DFT results

| Formula | Symmetry | Method | Result |
|---|---|---|---|
| LiAlS2 | Pna2_1, No. 33 | r²SCAN | mass per unit volume 2.05 g/cm3; crystal binding energy relative to isolated atoms 4.24 eV per atom |
| Ta(CN2)N | C2/m, No. 12 | r2SCAN+rVV10 | volume per atom 15 Å3/atom |